Calculated properties

Within SevenNet-0+D3(BJ) (machine-learned potential), trigonal ScY3La2Se9 [P3m1] is found to have a C44 of 37.92 GPa, a VRH Poisson's ratio of 0.376, a longitudinal wave speed c_L in a polycrystal of 3.603 km/s, a polycrystalline transverse sound velocity of 1.604 km/s and a θ_D^el of 181.6 K. Within SevenNet-l3i5 (machine-learned potential), tetragonal TiBa2O3F2 [P4/nmm] is found to have a C44 of 28.95 GPa, a VRH Poisson's ratio of 0.320, a longitudinal wave speed c_L in a polycrystal of 4.920 km/s, a polycrystalline transverse sound velocity of 2.531 km/s and a θ_D^el of 333.1 K. Within PET-OMat-S (machine-learned potential), rhombohedral AgIn5SeS7 [R3m] is found to have a C44 of 15.60 GPa, a VRH Poisson's ratio of 0.358, a longitudinal wave speed c_L in a polycrystal of 4.138 km/s, a polycrystalline transverse sound velocity of 1.948 km/s and a θ_D^el of 225.7 K. tetragonal CoFe2Cr [I-4m2] was studied in MACE-MPA-0 (machine-learned potential), where its C44 equals 126.3 GPa and its VRH Poisson's ratio equals 0.293. CdHg3S2Te2 [R3m] was studied in MACE-MPA-0 (machine-learned potential), where its C44 equals 10.97 GPa, its VRH Poisson's ratio equals 0.347, its longitudinal wave speed c_L in a polycrystal equals 2.909 km/s, its polycrystalline transverse sound velocity equals 1.408 km/s and its θ_D^el equals 148.3 K. Within PET-OMat-S (machine-learned potential), Ti5Ir3Ga2 [P3m1] is found to have a C44 of 58.71 GPa, a VRH Poisson's ratio of 0.313, a longitudinal wave speed c_L in a polycrystal of 4.744 km/s, a polycrystalline transverse sound velocity of 2.477 km/s and a θ_D^el of 328.7 K. Within PET-OMat-S (machine-learned potential), tetragonal FeMn4Ta5 [P4/mmm] is found to have a C44 of 82.82 GPa, a VRH Poisson's ratio of 0.305, a longitudinal wave speed c_L in a polycrystal of 5.116 km/s, a polycrystalline transverse sound velocity of 2.709 km/s and a θ_D^el of 371.0 K. TlAlPo2 [I4/mcm] was studied in PET-MAD-S 1.6 (machine-learned potential), where its C44 equals 12.57 GPa, its VRH Poisson's ratio equals 0.289, its longitudinal wave speed c_L in a polycrystal equals 2.214 km/s, its polycrystalline transverse sound velocity equals 1.206 km/s and its θ_D^el equals 122.8 K. tetragonal Co8Ge [I4/mmm] was studied in PET-OMat-S (machine-learned potential), where its C44 equals 114.8 GPa, its VRH Poisson's ratio equals 0.283, its longitudinal wave speed c_L in a polycrystal equals 5.535 km/s, its polycrystalline transverse sound velocity equals 3.045 km/s and its θ_D^el equals 452.9 K. Within PET-OMat-S (machine-learned potential), rhombohedral VZrRuN2 [R3m] is found to have a C44 of 22.04 GPa, a VRH Poisson's ratio of 0.412, a longitudinal wave speed c_L in a polycrystal of 5.750 km/s, a polycrystalline transverse sound velocity of 2.220 km/s and a θ_D^el of 328.9 K. HfZr3Pt4Pd8 [I4/mmm] was studied in PET-OMat-S (machine-learned potential), where its C44 equals 100.1 GPa, its VRH Poisson's ratio equals 0.301, its longitudinal wave speed c_L in a polycrystal equals 4.744 km/s, its polycrystalline transverse sound velocity equals 2.531 km/s and its θ_D^el equals 331.8 K. Within PET-OMat-S (machine-learned potential), rhombohedral CdNi2AgSc4 [R-3m] is found to have a C44 of 18.61 GPa, a VRH Poisson's ratio of 0.382, a longitudinal wave speed c_L in a polycrystal of 4.434 km/s, a polycrystalline transverse sound velocity of 1.939 km/s and a θ_D^el of 246.4 K. Within Stillinger-Weber (force field), tetragonal Hg4CdSe5 [I-4] is found to have a C44 of 25.10 GPa, a VRH Poisson's ratio of 0.322, a longitudinal wave speed c_L in a polycrystal of 3.211 km/s, a polycrystalline transverse sound velocity of 1.644 km/s and a θ_D^el of 180.4 K. Within PET-OMAD-S (machine-learned potential), tetragonal Cu4RhSc5 [P4/mmm] is found to have a C44 of 55.79 GPa, a VRH Poisson's ratio of 0.313, a longitudinal wave speed c_L in a polycrystal of 5.130 km/s, a polycrystalline transverse sound velocity of 2.678 km/s and a θ_D^el of 350.8 K. Na2H4ScO4Cl [P4/nmm] was studied in MACE-MPA-0+D3(BJ) (machine-learned potential), where its C44 equals 17.82 GPa, its VRH Poisson's ratio equals 0.371, its longitudinal wave speed c_L in a polycrystal equals 4.447 km/s, its polycrystalline transverse sound velocity equals 2.016 km/s and its θ_D^el equals 285.5 K. Within EAM (force field), CuPtAl12 [R-3] is found to have a C44 of 35.10 GPa, a VRH Poisson's ratio of 0.285, a longitudinal wave speed c_L in a polycrystal of 5.378 km/s, a polycrystalline transverse sound velocity of 2.948 km/s and a θ_D^el of 389.4 K. hexagonal AuAgK2Se2 [P-6m2] was studied in HSE06 hybrid DFT, where its C44 equals 11.93 GPa, its VRH Poisson's ratio equals 0.296, its longitudinal wave speed c_L in a polycrystal equals 3.116 km/s, its polycrystalline transverse sound velocity equals 1.676 km/s and its θ_D^el equals 183.7 K. Within EAM (force field), tetragonal Al4Cu5 [I4/mmm] is found to have a C44 of 105.7 GPa, a VRH Poisson's ratio of 0.329, a longitudinal wave speed c_L in a polycrystal of 6.405 km/s, a polycrystalline transverse sound velocity of 3.232 km/s and a θ_D^el of 463.2 K. Within PET-OMat-S (machine-learned potential), hexagonal PtBa [P63/mmc] is found to have a C44 of 6.24 GPa, a VRH Poisson's ratio of 0.386, a longitudinal wave speed c_L in a polycrystal of 2.549 km/s, a polycrystalline transverse sound velocity of 1.100 km/s and a θ_D^el of 117.0 K. Within r2SCAN meta-GGA, rhombohedral InSbSe2 [R-3m] is found to have a C44 of 35.83 GPa, a VRH Poisson's ratio of 0.265, a longitudinal wave speed c_L in a polycrystal of 3.413 km/s, a polycrystalline transverse sound velocity of 1.929 km/s and a θ_D^el of 212.3 K. tetragonal Al4V [I4/m] was studied in PET-OMat-S (machine-learned potential), where its C44 equals 68.95 GPa, its VRH Poisson's ratio equals 0.290, its longitudinal wave speed c_L in a polycrystal equals 6.845 km/s, its polycrystalline transverse sound velocity equals 3.724 km/s and its θ_D^el equals 497.6 K. Within SevenNet-l3i5 (machine-learned potential), Ti2Co4Al3 [P-3m1] is found to have a C44 of 28.03 GPa, a VRH Poisson's ratio of 0.410, a longitudinal wave speed c_L in a polycrystal of 6.072 km/s, a polycrystalline transverse sound velocity of 2.367 km/s and a θ_D^el of 342.4 K. Within SevenNet-0 (machine-learned potential), tetragonal Ag2UGe2 [I4/mmm] is found to have a C44 of 23.83 GPa, a VRH Poisson's ratio of 0.364, a longitudinal wave speed c_L in a polycrystal of 3.406 km/s, a polycrystalline transverse sound velocity of 1.573 km/s and a θ_D^el of 193.8 K. Within PET-OMat-S+D3(BJ) (machine-learned potential), trigonal TlGeBiI6 [P312] is found to have a C44 of 6.28 GPa, a VRH Poisson's ratio of 0.378, a longitudinal wave speed c_L in a polycrystal of 1.988 km/s, a polycrystalline transverse sound velocity of 0.881 km/s and a θ_D^el of 84.84 K. Within PET-OMat-S (machine-learned potential), tetragonal Pb2ReMnNd2 [P-4m2] is found to have a C44 of 6.31 GPa and a VRH Poisson's ratio of 0.363. Within SevenNet-0 (machine-learned potential), hexagonal NiNbAs [P-62m] is found to have a C44 of 52.63 GPa, a VRH Poisson's ratio of 0.390, a longitudinal wave speed c_L in a polycrystal of 5.431 km/s, a polycrystalline transverse sound velocity of 2.305 km/s and a θ_D^el of 318.8 K. hexagonal Cu4PtSr [P-6m2] was studied in PET-OMat-S (machine-learned potential), where its C44 equals 45.70 GPa, its VRH Poisson's ratio equals 0.322, its longitudinal wave speed c_L in a polycrystal equals 4.106 km/s, its polycrystalline transverse sound velocity equals 2.104 km/s and its θ_D^el equals 274.8 K. tetragonal BiIn2As [P-4m2] was studied in SevenNet-0+D3(BJ) (machine-learned potential), where its C44 equals 9.85 GPa, its VRH Poisson's ratio equals 0.400, its longitudinal wave speed c_L in a polycrystal equals 2.894 km/s, its polycrystalline transverse sound velocity equals 1.184 km/s and its θ_D^el equals 124.1 K. Within PET-OMat-S (machine-learned potential), Cu2CoAl3 [P4/mmm] is found to have a C44 of 97.39 GPa and a VRH Poisson's ratio of 0.331. Ga4Al3NAs6 [R3m] was studied in PET-OMat-S (machine-learned potential), where its C44 equals 31.70 GPa, its VRH Poisson's ratio equals 0.308, its Vickers hardness (empirical model) equals 4.384 GPa, its longitudinal wave speed c_L in a polycrystal equals 4.849 km/s, its polycrystalline transverse sound velocity equals 2.556 km/s and its θ_D^el equals 303.7 K. Within PET-MAD-S 1.6 (machine-learned potential), rhombohedral Sr4N2FBr [R-3m] is found to have a C44 of 23.47 GPa, a VRH Poisson's ratio of 0.253, a longitudinal wave speed c_L in a polycrystal of 4.439 km/s, a polycrystalline transverse sound velocity of 2.552 km/s and a θ_D^el of 302.3 K. V2Mn3CoPb2 [R3m] was studied in DFT (PBEsol), where its C44 equals 64.43 GPa, its VRH Poisson's ratio equals 0.347, its longitudinal wave speed c_L in a polycrystal equals 5.052 km/s, its polycrystalline transverse sound velocity equals 2.444 km/s and its θ_D^el equals 342.6 K.